Calculated properties

Compound & Space group & System & Theory & Result \\
\hline
Pt$_{5}$NiZn$_{4}$ & No. 123 & - & PBEsol & net magnetization 0.1 μ_B/atom \\
Ag$_{5}$PdAl & No. 1 & under 4 GPa & r2SCAN & unit cell dimension a 4.796 Å; b-axis lattice constant 4.939 Å; c 4.963 Å; crystal density 9.962 g/cm^3; mean NN distance 2.738 Å; minimum first-shell coordination distance d$_{min}$ of Pd 2.681 Å \\
RhAgP$_{2}$O$_{8}$ & No. 12 & +1% (001) biaxial strain & r2SCAN & longest O bond length in the first coordination shell 1.567 Å; (001) out-of-plane strain -0.874 % \\
SrCu$_{6}$As$_{2}$ & No. 123 & - & WC & DOS within ~0.2 eV of E$_{F}$ 0.309 states/eV per atom \\
MgGa$_{2}$HfO$_{6}$ & No. 146 & uniaxially strained by +3% along [0001] & MACE-MPA-0+D3(BJ) (machine-learned potential) & atomic volume 11 Å³ per atom \\
Ge$_{7}$C & No. 215 & - & GFN1-xTB (tight binding) & atomic volume 21 Å³ per atom \\
Zr$_{4}$C$_{2}$NO & No. 2 & - & SevenNet-l3i5 (machine-learned potential) & atomic volume 13 Å³ per atom \\
BC8 silicon & - & uniaxially strained by +1.5% along [110] & r2SCAN & E(ε) − E(0) 2.203 meV/atom; tension-positive uniaxial stress 2.577 GPa \\